First-principles data

DFT (PBE) run on Zn5S3TeSe (space group #1) (remark: doubtful: it includes the strain energy of another functional's geometry) finished: energy of mixing from Zn5S3Se2 and Zn5S3Te2 in the C2 structure = 3.615 meV/atom